| Compound | Symmetry | System | Method | Remark | Result | lab value |
|---|---|---|---|---|---|---|
| Pd₂SrAs₄ | No. 139 | - | HSE06 | - | theoretical band gap 0.0 eV | - |
| SrPt5 | P6/mmm | - | r2SCAN | - | a-axis lattice constant 5.445 Å; length of lattice vector c 4.365 Å | a = 5.397, c = 4.364 Å (Cu5Ca type, X-ray diffraction) |
| hexagonal MgB₂ | - | Bi substituting for Mg, x_Bi = 6.25% | HSEsol | - | DOS within ~0.4 eV of EF 0.168 states/eV per atom | - |
| La2CoAuC | P4/mmm | - | HSE06 | - | atomic volume 21 A^3/atom | - |
| PdKRbC₂ | No. 156 | N substituting for C (site 2 of 2), 1 in every 12 substituted | r2SCAN | - | a-axis lattice constant 5.282 Å; length of lattice vector c 5.240 Å; average distance from the dopant site to its nearest neighbor 1.202 Å; volume change per atom 0.373 % | - |
| AlNiRu | No. 63 | (001) facet, 9.4 Å thick film | LDA | doubtful: it includes the strain energy of another functional's geometry | surface energy σ 2.4 J m⁻² | - |
| rocksalt YSe | No. 225 | (001) facet, 14.2 Å thick film | r2SCAN | - | DOS within ~0.2 eV of EF 0.395 states/eV per atom | - |
| InNa₃P₂ | No. 14 | - | HSE06 | doubtful: it includes the strain energy of another functional's geometry | formation energy per atom -0.5 eV atom⁻¹ | - |
| Mo₄SSe₂Te₅ | No. 8 | Br substituting for Se (site 2 of 2), 1 in every 4 substituted | HSE06 | doubtful: it includes the strain energy of another functional's geometry | substitutional energy 1.3 eV | - |
| Ti3Al | P63/mmc | W substituting for Ti, 1 in 18 | MS0 | doubtful: it includes the strain energy of another functional's geometry | substitutional energy 0.5 eV | - |
| TaWSi4 | C2/m | neutral Si vacancy (next to 5 Si, 2 Ta and 3 W), 36-atom cell | r²SCAN-L | - | DOS within ~0.4 eV of EF 0.322 states/eV per atom | - |
| TiNbGa6 | P4/mmm | - | HISS | - | DOS within ~0.4 eV of EF 0.182 states/eV per atom | - |
| CuBaSi | No. 187 | (112̄0) facet, 6.2 Å thick film | r2SCAN | - | WF 2.7 eV | - |
| anti-Th3P4-type Yb₄As₃ | - | neutral Xe in an interstitial position, supercell size: 28 atoms, chemical potential limit: As-rich | PBEsol | - | energy of formation 6.5 eV | - |
| CaIr2B2 | - | (010) film, about 9 Å thick, with Mg for the outermost Ca | PBEsol | - | WF 5.0 eV | - |
| chalcopyrite SnCdP₂ | - | Er substituting for Sn, 1 in every 8 substituted | HSE06 | doubtful | theoretical widest DOS gap near the Fermi level EF 1.384 eV; total spin moment per cell 2.75 μB; maximum site-projected spin moment 2.969 μB | undoped SnCdP2 (chalcopyrite, I-42d): band gap 1.17 eV (direct, lowest interband transition A) |